rock-salt BaO (Fm-3m), (001) surface, 8.4 Å film by r²SCAN+D3(BJ) => conduction band minimum below the vacuum level 0.79 eV [observed: BaO (Fm-3m): electron affinity = 1 eV]
GeSi2C2Sn (P3m1), (11-20) face, 3.5 Å film by DFT-PBE => conduction band minimum below the vacuum level 4.01 eV
Sn3SSe5 (Cm), sheet, 2 layers by DFT (LDA) (remark: doubtful) => conduction band minimum below the vacuum level 5.46 eV
alpha-quartz SiO2 (P3221), (0001) surface, 7.3 Å film by PW91 => conduction band minimum below the vacuum level 4.90 eV [observed: SiO2 (amorphous): electron affinity = 0.9 eV (300 K, approximate)]
GaAlAs2 (Cm), (010) face, 17.9 Å film by optB88-vdW => conduction band minimum below the vacuum level 3.80 eV
wurtzite aluminum nitride (P6_3mc), (11-20) face, 9.4 Å film by HSE06@PBE => conduction band minimum below the vacuum level 2.47 eV [observed: AlN (P63mc): electron affinity = 1.9 eV]
ceria (I4_1/amd), (100) face, 6.4 Å film by revPBE+D3(BJ) => conduction band minimum below the vacuum level 3.54 eV [observed: CeO2 (Fm-3m): electron affinity = 4 eV (from conduction band minimum versus vacuum)]
Sc2CSe (R3m), (11-20) surface, 11.4 Å film by DFT-PBE => conduction band minimum below the vacuum level 2.42 eV
Li2O (Fm-3m), (111) surface, 13.2 Å film by DFT-r2SCAN => conduction band minimum below the vacuum level 0.66 eV
TiO2 (P6222), (10-11) surface, 7.8 Å film by DFT-PBEsol => conduction band minimum below the vacuum level 4.48 eV [observed: TiO2 (rutile, P42/mnm): electron affinity = 3.9 eV (approximate)]
phenacite-type germanium nitride, (0001) face, 6.2 Å film by DFT-PBEsol => conduction band minimum below the vacuum level 5.01 eV
GaInO3 (R-3), (0001) face, 9.4 Å film by DFT-PBE => conduction band minimum below the vacuum level 4.37 eV